DFT results

| crystal | system | theory | remark | CBM weight on layer 1 from the bottom [%] | CBM weight on layer 2 from the bottom [%] | CBM weight on layer 3 from the bottom [%] | CBM weight on layer 4 from the bottom [%] |
|---|---|---|---|---|---|---|---|
| a 4-layer stack of WSe2 in AbA CaC AcA CaC stacking | sites lettered from the bottom, anions in capitals | r²SCAN+rVV10 | not checked against measurements | 8 | 33 | 41 | 18 |